DFT results

When As substituting for Si at the Σ9 (221)[1-10] symmetric tilt grain boundary in diamond-cubic Si (charge 0, one solute atom per 1.33 nm²) is calculated with DD-PBE0 (remark: not checked against measurements; a carrier is delocalized, so it depends on the cell's size; its electronic state is unsure), the minimum segregation energy over all sites, relative to a substitutional site in bulk Si (negative if bound) is -0.18 eV.